CaScGaS4 (space group No. 74) (at 600 K) was studied in DFT (r2SCAN), where its κph equals 3.7 W/mK, its isotopically pure lattice thermal conductivity equals 3.8 W/mK, its κL at 100 nm grain size equals 2.7 W/mK, its lattice thermal diffusivity αL equals 2.0 mm²/s, its volumetric heat capacity at constant volume equals 1.84 MJ/(m³ K) and its heat-capacity-weighted mean anharmonic linewidth relative to frequency (%) equals 3.3.